With r²SCAN+rVV10, we obtain for the band of the rock of CH3 bonded to C (mixed with the C-C stretch of CH3 bonded to C; 2 modes per cell) at the reacting site after the step O-H* + Ru(EtCp)(dmpd) → O-Ru(EtCp)* + Hdmpd (dmpd = 2,4-dimethylpentadienyl) on α-cristobalite SiO2(101) surface with 4.9 single silanol groups per nm² (1.6 nm² surface cell) (remark: the product may have lower forms) a share of the named motion in the band of 38 %.